Simulation summary

With transition-state theory on optB88-vdW//r2SCAN+rVV10, we obtain for the reaction O-H* + Hf(MeCp)2Me(OMe) → O-Hf(MeCp)2Me* + MeOH (Hf(MeCp)2Me(OMe) = methoxo(methyl)bis(methylcyclopentadienyl)hafnium) at a full inhibitor layer of aniline (bound by aniline + OH* → C6H6N* + H2O; 4.2 per nm²), less one molecule per cell, on amorphous HfO2 with 6.7 OH per nm² (1.19 nm² cell, gas at 10 Pa) (remark: not checked against measurements; a surface atom is drawn up, over an unknown barrier; an unconfirmed saddle; one patch of a glass that a learned potential made; with estimated vibrations) a log10(r_net / s⁻¹) per site at 150 °C, competing reactions neglected of -15.1, a log10(r_net / s⁻¹) per site at 250 °C, competing reactions neglected of -13.0 and a log10(r_net / s⁻¹) per site at 350 °C, competing reactions neglected of -11.6.
With transition-state theory on optB88-vdW//r2SCAN+rVV10, we obtain for the reaction C6H11* + H2O → C6H12O + H* at a full inhibitor layer of 3-hexyne (bound by hexyne + H* → C6H11*; 3.0 per nm²) on hydroxylated (-111) surface of monoclinic ZrO2, with 4.5 bridging OH groups per nm² (surface cell area 1.33 nm², p = 10 Pa) (remark: r2SCAN+rVV10 missed its lab check on layers' densities and losses; a higher saddle may lie on the way; with estimated vibrations) a log10(r_net / s⁻¹) per site at 150 °C, competing reactions neglected of -18.4, a log10(r_net / s⁻¹) per site at 250 °C, competing reactions neglected of -14.1, a log10(r_net / s⁻¹) per site at 350 °C, competing reactions neglected of -11.7 and a log10(r_net / s⁻¹) per site at 450 °C, competing reactions neglected of -10.0.
Calculations on the reaction MoCl5 → MoCl4* + Cl* at a full inhibitor layer of aniline (bound by aniline → C6H6N* + ½ H2; 2.6 per nm²) on clean (110) surface of molybdenum (surface cell area 1.54 nm², p = 10 Pa) with transition-state theory on rev-vdW-DF2//r2SCAN+rVV10 (remark: not checked against measurements; each molecule is taken to wait as the bound ion; from a constrained structure, not a true saddle; the adsorbed precursor is ionized, so this holds only at about one per cell; the inhibitors move aside, over an unknown barrier; the top may be a constrained point on the way into the layer; with estimated vibrations) yield a log10(r_net / s⁻¹) per site at 250 °C, competing reactions neglected of -8.9, a log10(r_net / s⁻¹) per site at 400 °C, competing reactions neglected of -5.1 and a log10(r_net / s⁻¹) per site at 550 °C, competing reactions neglected of -6.3.
Calculations on the reaction HfCp2Me2 → Hf(C5H5)2Me* + Me* (HfCp2Me2 = bis(cyclopentadienyl)dimethylhafnium) on clean (110) surface of tungsten (surface cell area 1.13 nm², p = 10 Pa) with transition-state theory on rev-vdW-DF2//r2SCAN+rVV10 (remark: this method missed its lab check on sticking probabilities; the adsorbed molecule has a nearly broken bond; the product can fall back, so it assumes a further step that takes 1 s) yield a log10(r_net / s⁻¹) per site at 150 °C, competing reactions neglected of -11.5, a log10(r_net / s⁻¹) per site at 250 °C, competing reactions neglected of -9.1, a log10(r_net / s⁻¹) per site at 350 °C, competing reactions neglected of -7.5 and a log10(r_net / s⁻¹) per site at 450 °C, competing reactions neglected of -6.3.
With transition-state theory on optB88-vdW//r2SCAN+rVV10, we obtain for the reaction [C2H5S]* + HfCp(NMe2)3 → NMe2* + [C2H5S]Hf(C5H5)(NMe2)2 (HfCp(NMe2)3 = (cyclopentadienyl)tris(dimethylamido)hafnium) at a full inhibitor layer of ethanethiol (bound by EtSH → C2H5S* + ½ H2; 6.3 per nm²), less one molecule per cell, on bare Ru(0001) (1.57 nm² cell, gas at 10 Pa) (remark: not checked against measurements; from a constrained structure, not a true saddle; the final products' energy is unknown; with estimated vibrations) a log10(r_net / s⁻¹) per site at 150 °C, competing reactions neglected of -51.0, a log10(r_net / s⁻¹) per site at 250 °C, competing reactions neglected of -42.6 and a log10(r_net / s⁻¹) per site at 350 °C, competing reactions neglected of -36.9.
Calculations on the reaction [C2H3O2]* + Mo(CO)6 → [C2H3O2]Mo(CO)5* + CO at a full inhibitor layer of acetic acid (bound by AcOH + NH2* → C2H3O2* + NH3; 4.3 per nm²), less one molecule per cell, on a-Si3N4 with an areal density of 4.3 per nm² for NH2 and 4.3 per nm² for NH (surface cell area 1.16 nm², p = 10 Pa) with transition-state theory on rev-vdW-DF2//r2SCAN+rVV10 (remark: not checked against measurements; its edge-sharing tetrahedra may be unusually reactive; one patch of a glass that a learned potential made; the slab has a lower form; with estimated vibrations) yield a log10(r_net / s⁻¹) per site at 150 °C, competing reactions neglected of -9.1, a log10(r_net / s⁻¹) per site at 250 °C, competing reactions neglected of -7.3 and a log10(r_net / s⁻¹) per site at 350 °C, competing reactions neglected of -6.1.
Calculations on the reaction C-H* + RuO4 → C-(RuO4·H)* at a full inhibitor layer of HCOOH (bound by HCOOH + OH* → CHO2* + H2O; 1.4 per nm²), less one molecule per cell, on model SiOCH: methylated a-SiO2, 2.8 Si-CH3 nm⁻², 1.4 OH nm⁻² (surface cell area 1.45 nm², p = 10 Pa) with transition-state theory on HSE06-D3(BJ)//r2SCAN+rVV10 (remark: not checked against measurements; one patch of a glass that a learned potential made; the product can fall back, so it assumes a further step that takes 1 s; the slab may have a lower form; with estimated vibrations) yield a log10(r_net / s⁻¹) per site at 150 °C, competing reactions neglected of -7.1, a log10(r_net / s⁻¹) per site at 250 °C, competing reactions neglected of -5.7 and a log10(r_net / s⁻¹) per site at 350 °C, competing reactions neglected of -4.8.
With transition-state theory on rev-vdW-DF2//r2SCAN+rVV10, we obtain for the reaction Hf(NMe2)4 → Hf(NMe2)3* + NMe2* (Hf(NMe2)4 = tetrakis(dimethylamido)hafnium) at a full inhibitor layer of aniline (bound by aniline → C6H6N* + ½ H2; 4.3 per nm²) on bare NiAl(110) slab (surface cell area 0.92 nm², p = 10 Pa) (remark: not checked against measurements; from a constrained structure, not a true saddle; its electronic state is in doubt; the final products' energy is unknown; the inhibitors move aside, over an unknown barrier; with estimated vibrations) a log10(r_net / s⁻¹) per site at 150 °C, competing reactions neglected of -58.6, a log10(r_net / s⁻¹) per site at 250 °C, competing reactions neglected of -48.7 and a log10(r_net / s⁻¹) per site at 350 °C, competing reactions neglected of -42.0.
With transition-state theory on rev-vdW-DF2//r2SCAN+rVV10, we obtain for the reaction hexyne → C6H9* + H* (by C-H scission; hexyne = 3-hexyne) on bare C54-TiSi2(001) (1.57 nm² cell, gas at 10 Pa) (remark: this method missed its lab check on sticking probabilities; assumes that the H is carried off; the adsorbed molecule has a nearly broken bond; the slab has a lower form) a log10(r_net / s⁻¹) per site at 150 °C, competing reactions neglected of 4.4, a log10(r_net / s⁻¹) per site at 250 °C, competing reactions neglected of 4.4, a log10(r_net / s⁻¹) per site at 350 °C, competing reactions neglected of 4.4 and a log10(r_net / s⁻¹) per site at 450 °C, competing reactions neglected of 4.3.
Calculations on the reaction [C4H9O3P]H* + MoCl5 → [C4H9O3P]MoCl4* + HCl at a full inhibitor layer of butylphosphonic acid (bound by BuPO3H2 + H* → PC4H10O3* + H2; 5.1 per nm²), less one molecule per cell, on Si(100)-(2×1), with one H on each dimer atom (1.18 nm² cell, gas at 10 Pa) with transition-state theory on rev-vdW-DF2//r2SCAN+rVV10 (remark: not checked against measurements; from a constrained structure, not a true saddle; the true top may be higher; with estimated vibrations) yield a log10(r_net / s⁻¹) per site at 250 °C, competing reactions neglected of -3.1, a log10(r_net / s⁻¹) per site at 400 °C, competing reactions neglected of -2.4 and a log10(r_net / s⁻¹) per site at 550 °C, competing reactions neglected of -1.9.
Calculations on the reaction O-[C3H9Si]* + Ru(EtCp)2 → O-Ru(EtCp)* + [C3H9Si]EtCp (Ru(EtCp)2 = bis(ethylcyclopentadienyl)ruthenium) at a full inhibitor layer of (dimethylamino)trimethylsilane (bound by SiMe3(NMe2) + H* → SiC3H9* + C2H7N; 2.8 per nm²), less one molecule per cell, on Cu2O(100) model of the Cu native oxide, with 5.6 bridging OH sites per nm² (surface cell area 1.43 nm², p = 10 Pa) with transition-state theory on r2SCAN+rVV10 (remark: not checked against measurements; from a constrained structure, not a true saddle; the final products' energy is unknown; with estimated vibrations) yield a log10(r_net / s⁻¹) per site at 150 °C, competing reactions neglected of -51.9, a log10(r_net / s⁻¹) per site at 250 °C, competing reactions neglected of -42.3 and a log10(r_net / s⁻¹) per site at 350 °C, competing reactions neglected of -35.7.
With transition-state theory on optB88-vdW//r2SCAN+rVV10, we obtain for the reaction MoO2Cl2 → MoO2Cl* + Cl* at a full inhibitor layer of pivalic acid (bound by tBuCOOH → C5H9O2* + ½ H2; 3.9 per nm²) on bare TiN(100) slab (surface cell area 1.78 nm², p = 10 Pa) (remark: not checked against measurements; a product has no bond to the surface, and might desorb; its electronic state is in doubt; the adsorbed precursor is ionized, so this holds only at about one per cell; the product can fall back, so it assumes a further step that takes 1 s; the reference layer relaxed to a lower form; with estimated vibrations) a log10(r_net / s⁻¹) per site at 250 °C, competing reactions neglected of -21.8, a log10(r_net / s⁻¹) per site at 400 °C, competing reactions neglected of -20.1 and a log10(r_net / s⁻¹) per site at 550 °C, competing reactions neglected of -19.0.
Calculations on the reaction O-H* + AlMe2(OiPr) → O-AlMe2* + iPrOH (AlMe2(OiPr) = isopropoxodimethylaluminium) at a full inhibitor layer of acetic acid (bound by AcOH + OH* → C2H3O2* + H2O; 5.4 per nm²) on amorphous Al2O3 with 7.2 OH per nm² (1.11 nm² cell, gas at 10 Pa) with transition-state theory on ωB97M-V//r2SCAN+rVV10 (remark: not checked against measurements; one patch of a glass that a learned potential made; the reference layer relaxed to a lower form; the slab has a lower form; with estimated vibrations) yield a log10(r_net / s⁻¹) per site at 150 °C, competing reactions neglected of -14.4, a log10(r_net / s⁻¹) per site at 250 °C, competing reactions neglected of -12.7 and a log10(r_net / s⁻¹) per site at 350 °C, competing reactions neglected of -11.5.
Calculations on the reaction Ru(EtCp)2 → Ru(EtCp)* + EtCp* (Ru(EtCp)2 = bis(ethylcyclopentadienyl)ruthenium) at a full inhibitor layer of trichloro(propyl)silane (bound by Si(nPr)Cl3 → SiC3H7Cl2* + Cl*; 2.0 per nm²) on clean (111) surface of copper (surface cell area 1.48 nm², p = 10 Pa) with transition-state theory on optB88-vdW//r2SCAN+rVV10 (remark: not checked against measurements; a surface atom is drawn up, over an unknown barrier; from a constrained structure, not a true saddle; the final products' energy is unknown; the inhibitors move aside, over an unknown barrier; with estimated vibrations) yield a log10(r_net / s⁻¹) per site at 150 °C, competing reactions neglected of -14.6, a log10(r_net / s⁻¹) per site at 250 °C, competing reactions neglected of -12.0 and a log10(r_net / s⁻¹) per site at 350 °C, competing reactions neglected of -10.1.